First-principles data

* Cs6ZnSnS6 in Cm: HSE06@PBE calculated max. energy gap near EF 3.068 eV, calculated occupied-unoccupied gap 3.068 eV
* monoclinic scandium indium nitride Sc3In2N5 in C2/m, carbon dopant on a nitrogen site (C_N) (site 1 of 3), sublattice concentration 1/15: PBEsol substitutional energy 3.87 eV
* tetragonal titanium vanadium silicide TiV4Si3 in I4/mcm, (101) facet, 10.6 Å thick layer: r²SCAN work function 4.22 eV
* ε-FeSi in P213: r²SCAN ΔHf -0.27 eV per atom; vs observed: formation enthalpy = -78.8 kJ/mol (298.15 K)